First-principles data

According to r2SCAN+rVV10, the reaction Ti(OiPr)4 → Ti(OiPr)3* + OiPr* (dissociative adsorption) on clean ZnO(10-10) (wurtzite) (surface cell area 1.34 nm²) (remark: crowded by its periodic images) has a Bader charge on the reacting Zn atom in the transition state of 1.30 e and a Bader charge on the reacting Ti atom in the transition state of 2.28 e.